First-principles data

- Ag$_4$Au$_5$Zn (P4/mmm): r2SCAN plasma frequency 8.06 eV, root-mean-square Fermi velocity 12.7 ×10⁵ m/s, resistivity–mean free path product (ρλ) 9.98 ×10⁻¹⁶ Ω m², minimum plasma frequency 7.61 eV, largest principal plasma frequency 8.28 eV, electrical resistivity times electron mean free path (ρ·λ) for transport along the best axis 9.12 ×10⁻¹⁶ Ω m²
- CMnTi (P-62m): r2SCAN plasma frequency 2.37 eV, root-mean-square Fermi velocity 2.80 ×10⁵ m/s, resistivity–mean free path product (ρλ) 25.1 ×10⁻¹⁶ Ω m², minimum plasma frequency 1.73 eV, largest principal plasma frequency 3.30 eV, electrical resistivity times electron mean free path (ρ·λ) for transport along the best axis 12.2 ×10⁻¹⁶ Ω m²
- NbS$_2$V (Pnma): r2SCAN plasma frequency 1.17 eV, root-mean-square Fermi velocity 2.20 ×10⁵ m/s, resistivity–mean free path product (ρλ) 86.4 ×10⁻¹⁶ Ω m², minimum plasma frequency 0.50 eV, largest principal plasma frequency 1.54 eV, electrical resistivity times electron mean free path (ρ·λ) for transport along the best axis 60.8 ×10⁻¹⁶ Ω m²
- La2AgAl3Ge4 (P-4m2): r2SCAN plasma frequency 4.99 eV, root-mean-square Fermi velocity 8.24 ×10⁵ m/s, resistivity–mean free path product (ρλ) 17.3 ×10⁻¹⁶ Ω m², minimum plasma frequency 1.81 eV, largest principal plasma frequency 5.97 eV, electrical resistivity times electron mean free path (ρ·λ) for transport along the best axis 12.2 ×10⁻¹⁶ Ω m²
- C$_2$GaTa$_4$ (Cmcm): r2SCAN plasma frequency 3.34 eV, root-mean-square Fermi velocity 4.03 ×10⁵ m/s, resistivity–mean free path product (ρλ) 20.0 ×10⁻¹⁶ Ω m², minimum plasma frequency 2.62 eV, largest principal plasma frequency 3.84 eV, electrical resistivity times electron mean free path (ρ·λ) for transport along the best axis 15.8 ×10⁻¹⁶ Ω m²
- CrMnP (Pnma): r2SCAN plasma frequency 1.38 eV, root-mean-square Fermi velocity 1.53 ×10⁵ m/s, resistivity–mean free path product (ρλ) 43.3 ×10⁻¹⁶ Ω m², minimum plasma frequency 0.98 eV, largest principal plasma frequency 1.71 eV, electrical resistivity times electron mean free path (ρ·λ) for transport along the best axis 28.1 ×10⁻¹⁶ Ω m²
- YZrPb (P4/nmm): r2SCAN plasma frequency 1.84 eV, root-mean-square Fermi velocity 2.36 ×10⁵ m/s, resistivity–mean free path product (ρλ) 38.6 ×10⁻¹⁶ Ω m², minimum plasma frequency 1.14 eV, largest principal plasma frequency 2.11 eV, electrical resistivity times electron mean free path (ρ·λ) for transport along the best axis 30.4 ×10⁻¹⁶ Ω m²
- CdLi$_2$Pb (Fm-3m): r2SCAN plasma frequency 6.97 eV, root-mean-square Fermi velocity 11.0 ×10⁵ m/s, resistivity–mean free path product (ρλ) 11.3 ×10⁻¹⁶ Ω m²
- Ba4Au9In13 (P-6m2): r2SCAN plasma frequency 3.57 eV, root-mean-square Fermi velocity 5.57 ×10⁵ m/s, resistivity–mean free path product (ρλ) 22.5 ×10⁻¹⁶ Ω m², minimum plasma frequency 2.76 eV, largest principal plasma frequency 4.79 eV, electrical resistivity times electron mean free path (ρ·λ) for transport along the best axis 12.5 ×10⁻¹⁶ Ω m²
- ScHfRu2 (P4/mmm): r2SCAN plasma frequency 5.96 eV, root-mean-square Fermi velocity 7.42 ×10⁵ m/s, resistivity–mean free path product (ρλ) 10.8 ×10⁻¹⁶ Ω m², minimum plasma frequency 5.87 eV, largest principal plasma frequency 6.01 eV, electrical resistivity times electron mean free path (ρ·λ) for transport along the best axis 10.6 ×10⁻¹⁶ Ω m²
- La3MgN (Pm-3m): r²SCAN+rVV10 plasma frequency 4.25 eV, root-mean-square Fermi velocity 4.75 ×10⁵ m/s, resistivity–mean free path product (ρλ) 13.4 ×10⁻¹⁶ Ω m²
- As$_8$NiPd$_3$ (R-3): r2SCAN plasma frequency 2.17 eV, root-mean-square Fermi velocity 4.46 ×10⁵ m/s, resistivity–mean free path product (ρλ) 48.9 ×10⁻¹⁶ Ω m², minimum plasma frequency 2.16 eV, largest principal plasma frequency 2.18 eV, electrical resistivity times electron mean free path (ρ·λ) for transport along the best axis 47.9 ×10⁻¹⁶ Ω m²